Computed values

atomic Cl adsorbed on Si-terminated tetragonal WSi2(112) precovered with 4.8 CH3 per nm², 1.24 nm² cell
functional: rev-vdW-DF2
shortest bond from adsorbate Cl to surface Si: 2.21 Å